Computed values

[r2SCAN+rVV10] Rb3TeBr (space group Pnma, orthorhombic): E_form = -1.49 eV atom⁻¹
[DFT (r2SCAN)] CaCo2Ga (space group R-3m, rhombohedral): E_form = -0.17 eV atom⁻¹
[DFT (r2SCAN)] Au3In2Ga2 (space group C2/m, monoclinic): E_form = -0.18 eV atom⁻¹
[DFT (r2SCAN)] TaNbRhIr (space group I-4m2, tetragonal): E_form = -0.56 eV atom⁻¹